Computed values

- tetragonal SrTiO3, magnesium substitutional on titanium adjacent to a vacancy on the oxygen sublattice, charge +1, spin 1/2, on the O site with 4 Sr and 2 Ti at a mean 2.49 Å, about C1 symmetry, nucleus: Sr with 12 O at 2.63 to 2.93 Å, 2.89 Å from the atom with the most spin: PBEsol on HSE06 geometries (remark: this charge is never the stable one; some of the distortion may be the host's own; the isotropic part lacks core polarization) isotropic ⁸⁷Sr hyperfine coupling constant 1.76 MHz, dipolar hyperfine coupling constant T of ⁸⁷Sr (A∥ = a_iso + 2T) 0.07 MHz
- monoclinic HfO2 (P21/c), Sr on Hf's site next to Zr on Hf's site, charge -1, spin 1/2, about C1 symmetry, nucleus: Sr with 7 O at 2.28 to 2.48 Å, part of the defect, 2.37 Å from the atom with the most spin: DFT-HSE06 (remark: the isotropic part lacks core polarization) isotropic ⁸⁷Sr hyperfine coupling constant -17.1 MHz, dipolar hyperfine coupling constant T of ⁸⁷Sr (A∥ = a_iso + 2T) -5.60 MHz